Calculated properties

r²SCAN ΔSCF on r²SCAN+rVV10 geometries gives a Si atom (bonded to 3 H, and to O of the surface) of intact adsorbed SiH3Cl on hydroxylated monoclinic HfO2(-111), with 2.3 terminal OH and 2.3 bridging OH per nm² (coverage 0.76 per nm²) (remark: its lab check passed, but had no case like this; partly dissociated, with a bond stretched by over 18%; at best metastable, as a reacted form is lower) a Si 2p3/2 BE (vs. E_vac of the adsorbate-free surface, one-point calibration to experiment) of 106.24 eV.
RPBE ΔSCF on r²SCAN+rVV10 geometries gives a surface Ti atom (bonded to 5 N, and to O of the adsorbate; 0.2 Å above the adsorbate-free surface's top heavy atom) beside the adsorbed product of the step H2O → OH* + H* (H2O dissociates at a bond to H) on TiN(100) (clean surface) (at a coverage of 0.86/nm²) (remark: its lab check passed, but had no case like this; the product may have lower forms) a Ti 2p3/2 BE shift from the substrate signal of 0.76 eV.
HSE06 on r²SCAN geometries predicts that a Ga atom (bonded to 4 O; 3.48 Å from the defect) at an O vacancy holding one H (charge -1; as H on metal; the missing O was bonded to 1 In, 2 Ga and 1 Zn; nearest metals Ga at 1.8 Å, Ga at 2.2 Å, In at 2.5 Å, Ga at 3.0 Å and Zn at 3.2 Å) in amorphous phase of In-Ga-Zn-O with 3:2:1 cation stoichiometry (remark: such values missed their lab check; a learned potential made the glass; it may ionize in a larger cell; metals trap two of the electrons, and in HSE06 such forms are almost never as stable as charge +1; includes a lasting rearrangement of the glass) has a ⁷¹Ga QCC (C_Q) of -12.2 MHz.
DD-PBE0 predicts that amorphous InGaZnO4 (quenching rate = 3 K/ps) with one O atom replaced by Cl (O site originally coordinated by three Ga atoms at 1.89, 1.89 and 1.92 Å) (remark: a learned potential made the glass; not checked against measurements; one site in one model; includes a lasting rearrangement of the glass) has a Fermi level, counted upwards from the conduction band minimum, at which the ion takes two electrons and parts into a neutral O vacancy and a distant ion (charge +1) of 0.48 eV.
LAK on r²SCAN geometries predicts that an O atom (bonded to 2 Ga; to 3 Ga without the defect; 3.54 Å from the defect) at an O vacancy holding one H (charge -1; as H on metal; the missing O was bonded to 3 Ga; nearest metals Ga at 1.8 Å, Ga at 1.8 Å, Ga at 2.6 Å, Ga at 3.4 Å and Ga at 3.5 Å) in amorphous oxide of In and Ga in the atomic ratio 1:5 (remark: such values missed their lab check; a learned potential made the glass; metals trap two of the electrons, and in HSE06 such forms are almost never as stable as charge +1; includes a lasting rearrangement of the glass; the sign means little, as η is near 1) has a NQCC C_Q for ¹⁷O of 4.93 MHz.
optB88-vdW//rev-vdW-DF2 gives SiH3CH3 adsorbed on Si-terminated MnP-type RhSi(011) (axes b < a < c) precovered with 4.4 CH2CHCH2 per nm² (lateral cell area: 1.58 nm²) (remark: the same calculation in rev-vdW-DF2 missed its lab check on clean surfaces) a binding energy to the surface (negative if bound) of -0.41 eV.
HSE06 on r²SCAN geometries gives a Ga atom (bonded to 5 O; to 6 O without the defect; 2.10 Å from the defect) at an O vacancy (charge 0; the missing O was bonded to 2 In and 2 Ga; nearest metals In at 1.8 Å, Ga at 2.1 Å, Ga at 2.1 Å, In at 2.6 Å and Ga at 3.3 Å) in amorphous oxide of In and Ga in the atomic ratio 1:2 (remark: such values missed their lab check; a learned potential made the glass) a ⁷¹Ga QCC (C_Q) of -20.9 MHz.
RPBE gives a pair made of the oxygen interstitial and sulfur at a substitutional site in Ge (Cs-symmetric defect with net charge +2, using measured cell parameters) an O–Ge separation averaged over 2 neighbours of the defect's oxygen atom (64-site supercell, single-k-point sampling) of 1.792 Å and a S–Ge separation averaged over 2 neighbours of the defect's sulfur atom (64-site supercell, single-k-point sampling) of 2.421 Å.
DFT-r2SCAN predicts that O diffusion along the Σ17 (530)[001] symmetric tilt grain boundary in bcc Mo (remark: this method missed its lab check) has a segregation energy relative to the most stable site in bulk Mo (negative = favourable) of -2.29 eV.
DFT-HSE06 gives a pair made of substitutional nitrogen on the oxygen site and substitutional aluminum on the germanium site in tetragonal GeO2 (lowest-energy structure taken separately for each charge) (remark: depends on the cell's size; not checked against measurements) a ΔE_form at ε_vol = -1.5% (hydrostatic), q = +4, EF at VBM of 352 meV, a ΔE_form at ε_vol = +1.5% (hydrostatic), q = +4, EF at VBM of -371 meV, a formation enthalpy change of the defect in charge state +4 with -2% equibiaxial strain in the (001) plane, Fermi energy at the valence-band edge of 655 meV, a formation enthalpy change of the defect in charge state +4 with +2% equibiaxial strain in the (001) plane, Fermi energy at the valence-band edge of -893 meV, a strain-induced shift in formation energy for the lowest-energy defect orientation, uniaxial stress along [100], -1% strain, q = +4, EF = E_VBM of -6 meV and a strain-induced shift in formation energy for the lowest-energy defect orientation, uniaxial stress along [100], +1% strain, q = +4, EF = E_VBM of -216 meV.
PBE0-D3(BJ) on r²SCAN+rVV10 geometries gives one HCl molecule in standard-density a-SiO2 network prepared by the bond-switch technique (min.-energy site, 1 cell, d(center–nearest atom) = 3.26 Å in pristine glass, min. contact d(H···O) = 2.01 Å) (remark: not checked against measurements; the glass is a bond-switching model) an insertion energy (from the gas phase, negative when bound) of -0.46 eV.
ωB97M-V//ωB97X-D3(BJ) predicts that the gas-phase dissociation IrCp(vtms)⁺ → IrCp⁺ + SiMe3(vinyl) (vtms: vinyltrimethylsilane) (remark: not checked against measurements) has a fragmentation energy at 0 K of 3.51 eV.